First-principles data

NbTi₇N₈ [C2/m], neutral vacancy on the N sublattice (site 3 of 4), supercell of 32 atoms by r2SCAN meta-GGA -> N(E) within ~0.4 eV of EF 0.407 states/eV per atom
NbZrN₂ [P6̄m2], neutral vacancy on the Nb sublattice, supercell of 36 atoms by DFT (PBE) -> N(E) within ~0.4 eV of EF 0.376 states/eV per atom
TiZrHf₂N₄ [I4/mmm] by DFT (PBE) -> N(E) within ~0.4 eV of EF 0.370 states/eV per atom
Ru5Pt3 [Pmm2], Au substituting for Pt (site 3 of 3), 16.7% Au by r2SCAN meta-GGA -> N(E) within ~0.4 eV of EF 1.075 states/eV per atom
Ta3AlC2 [P63/mmc], Zr substituting for Ta (3-fold site), 16.7% Zr by LAK -> N(E) within ~0.4 eV of EF 0.274 states/eV per atom
PtSe₂, two-dimensional structure by DFT (PBEsol) (remark: doubtful: the average over energy may be far from the value at the Fermi level itself, and can even change the other way) -> N(E) within ~0.4 eV of EF 0.013 states/eV per atom
HfTiGeSi3 [C2], neutral B interstitial, 36-atom cell by DFT (PBEsol) -> N(E) within ~0.4 eV of EF 0.295 states/eV per atom
Zr3WCo2Si3 [Amm2] by rSCAN -> N(E) within ~0.4 eV of EF 0.525 states/eV per atom
Sn₃GeTe₂S₂Se₄, two-dimensional structure by DFT (PBE) -> N(E) within ~0.4 eV of EF 0.233 states/eV per atom
CoPtNi2Si4 [P21/m] by WC -> N(E) within ~0.4 eV of EF 0.306 states/eV per atom
Sn₂Cu₂AgNi₃ [Cmmm], Zn-on-Cu substitution (next to 8 Ni and 4 Sn), 25% Zn doping by PW91 -> N(E) within ~0.4 eV of EF 0.443 states/eV per atom
Hf₆CN₃ [Pm], Zr-on-Hf substitution (site 1 of 6), 16.7% Zr doping by r2SCAN meta-GGA -> N(E) within ~0.4 eV of EF 0.392 states/eV per atom